DFT results

At the DFT-PBEsol level, Ca2MgO3 (0 0 1) (Immm) (4.9 Å thick layer) shows a specific surface energy of 1.63 J/m^2.

At the MACE-MPA-0+D3(BJ) (machine-learned potential) level, neutral V_{Se} (site 2 of 2) in ordered SrS0.2Se0.8 (I4/mmm) (30-atom host supercell, chemical potentials taken from the elemental phases) shows a ΔEf of 5.01 eV.

At the DFT-r2SCAN level, neutral H_{i} in Y6RuO12 (R-3) (38-atom host supercell, chemical potentials taken from the elemental phases) shows a ΔEf of -1.62 eV.

According to HSE12s, Ru2CuAl3 (1 0 0) (P4/nmm) (8.5 Å thick layer) has a density of states within about 0.2 eV of the Fermi energy of 0.310 states/eV per atom.

At the DFT-PBEsol level, neutral V_{Ir} (site 1 of 3) in Ir5In3 (Cmmm) (32-atom supercell) shows a density of states within about 0.4 eV of the Fermi energy of 0.774 states/eV per atom.

At the DFT-PBEsol level, CaTi2N3 (1 0 0) (Immm) (9.9 Å thick layer) shows a specific surface energy of 1.81 J/m^2.

At the PET-OMat-S (machine-learned potential) level, WPtAu (P4/nmm) shows an average volume per atom of 16.5 Å³/atom.

At the DFT-PBEsol level, MgBeZn2O4 (1 0 0) (I-42m) (8.8 Å thick layer) shows a CBM depth below vacuum of 5.41 eV.

According to DFT-HSE06, Bi_{Mg} in MgO2 (Pa-3) (on 1 of 16 sublattice sites) has a cell parameter a of 4.897 Å, an average bond length at the dopant site (6 nearest neighbors) of 2.337 Å and an atomic volume change ΔΩ/Ω0 of 3.978 %.

According to MACE-MPA-0 (machine-learned potential), CrZrTaC3 (Imm2) has an average volume per atom of 10.9 Å³/atom.

According to DFT-PBEsol, Co2NiAg (1 1 0) (P4mm) (5.5 Å thick layer) has a workfunction of 4.76 eV.

According to AM05, a two-dimensional crystal of MnSn2O2Cl2 has an ionization potential of 4.69 eV.

According to DFT-HSE06, Pb4CdS3Se2 (11-20) (R3m) (8.3 Å thick layer) has a specific surface energy of 0.18 J/m^2.

At the DFT-PBEsol level, Ir4CuAuZn6 (C2/m) (remark: doubtful: it relaxed to a cell whose proportions differ from the given one's by over 8%) shows a bulk modulus K of 201 GPa.

At the DFT-r2SCAN level, Ti2MoPd (1 1 0) (Fm-3m) (11.0 Å thick layer) shows a mean nearest-neighbour distance of 2.653 Å, a film thickness (nucleus to nucleus) of 8.732 Å and a smallest interatomic separation of 2.610 Å.

According to DFT-PBEsol, NbW2Mo4 (1 1 0) (Fmmm) (3.9 Å thick layer) has a density of states within about 0.2 eV of the Fermi energy of 1.061 states/eV per atom.